{"formula": "SnReS₃Se", "sg": "P3m1", "case": "P = 1.5 GPa", "xc": "DFT (LDA)", "density of states at the Fermi level [states/eV per atom]": 0.418, "spin polarisation near the Fermi level [%]": 81.61, "largest spin moment on one atom [μB]": 0.826}